Calculated properties

Within r2SCAN, orthorhombic Hf4O (Fdd2, orthorhombic) is found to have a modulus of elasticity in shear of 79.2 GPa, a modulus of elasticity in tension of 201 GPa, a transverse contraction ratio of 0.27, a ρ of 13.3 g cm⁻³, a K of 145 GPa and an AU of 0.32.

La2AuGa4Al3 (P-4m2) was studied in r2SCAN, where its unscreened plasma energy of the conduction electrons equals 3.26 eV, its lowest bare plasma energy over all polarisations equals 1.87 eV, its lowest plasmon excitation energy equals 13.44 eV, its plasmonic FOM (−Re ε/Im ε) at 633 nm equals 0.09, its solar-weighted absorptance of an optically thick sample equals 37 % and its visible light transmittance of a 10 nm film equals 16 %.

Within r2SCAN+rVV10, triclinic MnP2S8 (P-1, triclinic) is found to have a bulk modulus B of 23 GPa.

monoclinic GdLiS3Sr (C2/m, monoclinic) was studied in r2SCAN, where its formation energy from the elements equals -2.21 eV atom⁻¹.